First-principles data

PBEsol on HSE06 geometries run on monoclinic HfO2, W_Hf-Al_Hf complex, charge 0, spin 1/2, about C1 symmetry, nucleus: Hf with 7 O at 2.02 to 2.24 Å, 3.38 Å from the atom with the most spin finished: local spin population from Voronoi analysis = 0.009 electrons
DFT-r2SCAN run on amorphous Ga-Zn mixed oxide with a molar Ga-to-Zn ratio of 2:1, Ga atom (bonded to 4 O; 3.78 Å from the defect) at an O vacancy with one H 3.5 Å away (charge -1; as H on metal; the missing O was bonded to 2 Ga and 1 Zn; the metals nearest to the vacant site are Ga at 1.3 Å, Ga at 1.8 Å, Zn at 2.1 Å, Ga at 3.2 Å and Ga at 3.5 Å) (remark: not checked against measurements; a learned potential made the glass; metals trap two of the electrons; without the cell's charged background, about 0.2 eV higher per unit of positive charge; with the core hole its sign may differ) finished: initial-state gallium 1s core-electron binding energy minus its mean value in the film without defects = 0.02 eV, initial-state Ga 1s core-level shift (CLS) from the same atom's binding energy in the pristine structure = -0.06 eV
PBEsol ΔSCF on r²SCAN geometries run on α-Al2O3 (space group R-3c), La on Al's site next to Y on Al's site, charge 0, atom: Y with 10 O at 2.04 to 3.06 Å, part of the defect (remark: such values missed their lab check, which had only other elements) finished: Y 3d core-level binding energy shift relative to substitutional Y on the Al site in charge state 0 = 0.07 eV
DFT-HSE06 run on 4H-SiC (space group P63mc), B on C's site next to interstitial F, 4H polytype, charge -1, spin 1/2, on the quasi-cubic site of C, about Cs symmetry, nucleus: Si with 3 C at 1.88 to 1.90 Å and 1 B at 1.91 Å, 1.91 Å from the atom with the most spin (remark: this charge is never the stable one; the isotropic part lacks core polarization) finished: ²⁹Si a_iso = -30.8 MHz, anisotropic HF interaction constant b for ²⁹Si (defined by A∥ = a + 2b) = -10.7 MHz
HSE06 ΔSCF on r²SCAN+rVV10 geometries run on α-cristobalite SiO2 (101) with silanol number αOH = 4.9 nm⁻² (single silanols), In atom (bonded to 2 C and Cl, and to O of the surface) of intact adsorbed InMe2Cl, surface coverage 0.61 nm⁻² (remark: not checked against measurements) finished: core-level In 3d5/2 binding-energy shift (relative to In bonded to 2 C and Cl in gaseous InMe2Cl) = -0.85 eV
DFT-r2SCAN run on H_i in a-In-Al-Zn-O (In:Al:Zn = 3:1:2), number of atoms: 154, sample index: 3, Fermi level: CBM, reference: ½H2 (remark: a learned potential made the glass; not checked against measurements; the trap may ionise in a larger cell) finished: formation energy of the charge -1 defect at its most stable site as an OH group with two electrons trapped alongside = 0.48 eV
RPBE//rev-vdW-DF2 run on bond-breaking step HCOOH* → HCOO* + H* on oxygen-precovered ruthenium (0001), 5.9 O nm⁻², A = 1.02 nm² (remark: not checked against measurements) finished: reaction energy with each species adsorbed separately = -0.25 eV
r²SCAN+rVV10 + transition-state theory with a kT/h prefactor run on regular Si-Si bond adjacent to the SiO2-on-relaxed-Si0.5Ge0.5(001) interface, 0.7 Å into the Si0.5Ge0.5 from interface 2, total charge 0, reaction: Si-Si + H2O → Si-OH + H-Si (remark: one path at one site in one model; not checked against measurements) finished: order of magnitude, log10(k/s⁻¹), of the forward rate with zero-point vibrational energy correction at 125 °C = -6.6, order of magnitude, log10(k/s⁻¹), of the forward rate with zero-point vibrational energy correction at 400 °C = 1.6, log10(k_reverse [s⁻¹]) at 125 °C, incl. ZPE = -5.4, log10(k_reverse [s⁻¹]) at 400 °C, incl. ZPE = 2.3
r²SCAN+rVV10 run on one B atom on free-standing monolayer 1H-MoS2 with O in place of one S of the upper face, where it lands from above finished: ω_max of the guest (harmonic, fixed sheet) = 1067 cm-1
ωB97X-D3(BJ) run on protonolysis reaction AlF3(g) + PH3(g) → Al(PH2)F2(g) + HF(g) finished: ΔS‡(298 K, 1 bar) relative to separated reactants on the singlet surface = -141.1 J/(mol K), ZPE contribution to ΔH‡ relative to the separated reactants on the singlet surface = 1.3 kJ mol⁻¹
DFT-r2SCAN run on amorphous In-Ga oxide (In:Ga = 1:2), Ga atom (bonded to 5 O; 3.87 Å from the defect) at an O vacancy with one H 2.3 Å away (charge -1; as H on metal; the missing O was bonded to 1 In and 3 Ga; the metals nearest to the vacant site are Ga at 1.6 Å, Ga at 1.7 Å, Ga at 2.3 Å, In at 2.7 Å and Ga at 3.3 Å) (remark: not checked against measurements; a learned potential made the glass; metals trap two of the electrons, and in HSE06 such forms are almost never as stable as charge +1; without the cell's charged background, about 0.2 eV higher per unit of positive charge; with the core hole its sign may differ) finished: initial-state gallium 1s core-electron binding energy minus its mean value in the film without defects = -0.43 eV, initial-state Ga 1s core-level shift (CLS) from the same atom's binding energy in the pristine structure = -0.30 eV
r²SCAN + one-dimensional multiphonon theory with HSE06 coupling run on A-type La2O3, Sn_La center, total magnetic moment 0 μB for q = +1 and 1 μB for q = 0, metastable configuration at q = 0 (remark: one charge is never the lowest (negative U); the carrier changes its orbital on the way; one vibration describes it poorly; from an extrapolated curve; other routes probably dominate; such values missed their lab check badly, and real capture can be far faster) finished: direct multiphonon electron capture cross-section at 300 K, charge state +1 = 4.9e-16 cm²
RPBE//rev-vdW-DF2 run on reaction ScCp3* → ScCp2* + (Cp)* on Al/Sc-terminated Al3Sc(111) precovered with 6.9 H per nm², A = 2.03 nm² (remark: the surface itself rearranges; the search may have missed a lower arrangement of the layer; any barrier to entering the layer is left out; only an estimate, as no saddle converged) finished: Ea,app (from the gas-phase reactant) = 0.75 eV
r²SCAN+rVV10 run on SnS-structured monolayer SnSe, at -1% biaxial strain, in a form that is relaxed from a start with the two planes slid opposite ways, and the metals close together between the chalcogens, on the polar form's lattice (remark: not checked against measurements) finished: energy difference ΔE relative to the polar phase = 229.37 meV per 4-atom cell
DFT-r2SCAN run on In2O3 in the amorphous phase, In atom (bonded to 6 O; 2.90 Å from the defect) at two interstitial H from a split H2 (charge 0; as one H on metal and a hydroxyl; the metals nearest to either H are In at 1.7 Å, In at 2.7 Å, In at 2.8 Å, In at 2.9 Å and In at 3.2 Å) (remark: not checked against measurements; a learned potential made the glass; includes a lasting rearrangement of the glass; with the core hole its sign may differ) finished: initial-state indium 1s core-electron binding energy minus its mean value in the film without defects = 0.07 eV, initial-state In 1s core-level shift (CLS) from the same atom's binding energy in the pristine structure = -0.06 eV
DFT-PBEsol run on Ir (space group #225), randomly distributed substitutional Nb on Ir sites, 2.9 defects per 100 lattice sites finished: atomic RMSD from ideal lattice sites = 0.02 angstrom, largest principal strain against the perfect crystal at equal volume, in any cell, uncertain by up to 2 points = 0.1 %
harmonic transition-state theory on RPBE//rev-vdW-DF2 run on surface reaction SiH3Cl_ad → SiH3_ad + Cl_ad on Si-terminated MoSi2(112) (tetragonal phase) in the presence of 6.5 coadsorbed Br per nm², A = 1.24 nm² (remark: the surface itself rearranges; the layer rearranges into a higher form than its reference, and a lower one may exist; the layer has a lower arrangement that the search missed; the barrier may be too high, as the path starts above the reactants' lowest state) finished: log10 of the reverse rate constant in s⁻¹ at 300 °C, per site at unit coverages = -2.9
r²SCAN-D4/SMD//B3LYP-D4 run on the aqueous cleavage of the Si-Si bond of SiH(OSiH3)(SiH3)-SiH3 (a cluster model of silicon's native oxide) by F⁻ with NH4⁺, 3 further explicit waters, etchant at 1 mol/L, its parts already together, associative path (remark: this method missed its lab check; no saddle was found, so a constrained structure stands in for it) finished: ΔG of TS1 for Si-F bond formation at 25 °C with respect to the separate reactants = 44.5 kJ mol⁻¹, ΔG‡ of TS2 (Si–Si scission, 25 °C) measured from the separated reactants = 81.0 kJ mol⁻¹
ωB97M-V/C-PCM//B3LYP-D4 run on Si–O scission by H2PO4⁻(aq) in the Si(OH)3-OGe(OH)3 cluster representing the oxide of SiGe, plus 3 explicit H2O, etchant conc. 1 M, proceeding associatively (remark: this method missed its lab check) finished: ΔG‡(25 °C, largest rise from reactants or any earlier minimum) = 64.3 kJ mol⁻¹, decadic logarithm of the Eyring–Polanyi rate per bond in s⁻¹ at 25 °C with etchant at 1 mol dm⁻³ = 1.5
PBE0-D3(BJ) on r²SCAN+rVV10 geometries run on a-SiO2 with OH:Si = 1:6 (Si36O75H6 cell), reaction Si-OH + H2S → Si-SH + H2O of one molecule with one Si-OH bond, for a single site chosen for its low-energy transition state, bond length 1.61 Å, the Si under attack bound to 4 O and the departing O to 1 H and 1 Si at 119° to that bond (remark: barely checked against measurements; the glass is a bond-switching model; probably about 0.2 eV too low, to judge by coupled cluster on molecules; the highest of 2 saddles) finished: transition-state energy relative to the gas-phase molecule and pristine glass = 1.23 eV, transition-state energy above the molecule's lowest state beside the bond = 1.71 eV
harmonic transition-state theory on optB88-vdW//rev-vdW-DF2 run on reaction Pt(CH3)2(cod)* + O* → Pt(CH2)(CH3)(cod)* + OH* on Pt(111), cod: 1,5-cyclooctadiene (remark: the same calculation in rev-vdW-DF2 missed its lab check on barriers; an adsorbate's ring lies on the surface, and has nearly left its metal; a lower path, on which other bonds change too, may exist; a much lower path may exist) finished: log10 of the reverse rate constant in s⁻¹ at 300 °C, per site at unit coverages = -0.1
r²SCAN on r²SCAN+rVV10 geometries run on pristine NiAl(110), surface Al atom (bonded to 6 Ni and 2 Al, and to Cl of the adsorbate; 0.1 Å above the adsorbate-free surface's top heavy atom; one of 4 alike) beside intact adsorbed NbCl5, surface coverage 1.08 nm⁻² finished: Bader effective charge of aluminum in the ground state = 1.78 e, atoms-in-molecules (AIM) charge on Al with the core vacancy present and its charge counted = 0.33 e
DFT-r2SCAN run on amorphous In-Ga oxide (In:Ga = 1:1), In atom (bonded to 6 O; 3.51 Å from the defect) at an O vacancy (charge +2; the missing O was bonded to 3 In; nearest metals In at 2.7 Å, In at 2.7 Å, Ga at 2.8 Å, In at 2.9 Å and In at 3.2 Å) (remark: such values missed their lab check, which had only other elements; a learned potential made the glass) finished: ¹¹⁵In nuclear quadrupole coupling constant (C_Q) = 254 MHz, EFG asymmetry parameter η = 0.27
r²SCAN+rVV10 run on Al2SiO5 glass, reaction Si-O + H2 → Si-H + H-O of one molecule with one Si-O bond, at one 1.57 Å bond of the attacked SiO4 unit, selected for low transition-state energy, the leaving O bridging 1 Si and 1 Al at an angle of 147° (remark: this method missed its lab check on reaction energies; a learned potential made the glass; the search is unsure in glasses with a metal; the attacked bond doesn't fully break) finished: reaction energy ΔE referenced to the isolated molecule and the bare glass, negative if favorable = 0.87 eV
r²SCAN+rVV10 run on pristine Ni(100) surface, etch step XeF2(g) → F (on 2 Ni) + XeF (on 2 Ni) (XeF2 breaking its Xe-F bond), cell area 0.96 nm² finished: ΔZPE of reaction (separated reactants → product) = -0.01 eV
r²SCAN on HSE06 geometries run on tetragonal SrTiO3 (space group #140), Pt_Ti center, charge -1, spin 1/2, about C1 symmetry, nucleus: Pt with 6 O at 2.00 to 2.17 Å, part of the defect and with the most spin (remark: some of the distortion may be the host's own) finished: local spin population from Voronoi analysis = 0.561 electrons
DFT-r2SCAN run on ferroelectric orthorhombic ZrO2, Co_i center finished: shortest Co–O bond length, q = -3 = 1.98 angstrom
HISS run on beta-Si3N4, V_N-C_N complex, on N bonded to 3 Si at 1.74 Å on average and N bonded to 3 Si at 1.74 Å on average, magnetization 0 μB per cell at charge -2 and 1 μB per cell at charge -3 (remark: the pair isn't bound at some charges) finished: mass-weighted atomic displacement between the relaxed -2 and -3 charge states = 1.46 amu^½ Å, maximum atomic displacement between charge states -2 and -3 = 0.17 angstrom
DFT-r2SCAN run on ZrN (space group Fm-3m), under a constant hydrostatic pressure of 4 GPa, in tension along [111], other stresses relaxed, stress and strain counted from the hydrostatic state finished: dilatation at 1% applied strain in tension = 0.4 %, dilatation at 2.5% applied strain in tension = 1.0 %, dilatation at 5% applied strain in tension = 2.1 %, dilatation at 7.5% applied strain in tension = 3.2 %, dilatation at 10% applied strain in tension = 4.6 %, dilatation at 12.5% applied strain in tension = 5.9 %
r²SCAN-D4/SMD//B3LYP-D4 run on the aqueous reaction H2O2 + GeF(OH)2(GeH3) → H2O + GeF(OH)2(OGeH3), undissociated molecules at 1 mol/L in pure water, no explicit solvent (remark: checked against only a few measurements) finished: Gibbs free energy of reaction at 25 °C = -348.1 kJ mol⁻¹
r²SCAN ΔSCF on r²SCAN+rVV10 geometries run on bare TiN(100), C atom (in C2H5Zn; bonded to 2 H, C and Zn) of the adsorbed product of the step ZnEt2 → ZnEt* + Et*, coverage 0.86 per nm² (remark: not checked against measurements; the product may have lower forms) finished: core-level C 1s binding-energy shift (relative to C bonded to 2 H, C and Zn in gaseous ZnEt2, after adding the adsorbate-free surface's work function) = -2.82 eV, initial-state part of the C 1s shift (relative to C bonded to 2 H, C and Zn in gaseous ZnEt2, after adding the adsorbate-free surface's work function) = -0.44 eV, final-state (screening) part of the C 1s shift (relative to C bonded to 2 H, C and Zn in gaseous ZnEt2, after adding the adsorbate-free surface's work function) = -2.38 eV
B3LYP-D4/C-PCM run on first intermediate in the aqueous cleavage of the Si-H bond of Si(OH)3-H by NH2O⁻, 3 further explicit waters, etchant at 1 mol/L, associative path; at this point: adduct finished: length of the Si–H bond to the leaving group = 1.492 angstrom